With r²SCAN on rescaled PBEsol geometries, we obtain for a free-standing 1.74 nm diameter [100] nanowire of CoAl (space group Pm-3m) (60 atoms per repeat, as Al30Co30) a summed site magnetic moments Σm_i per 60-atom cell of 0.03 μ_B.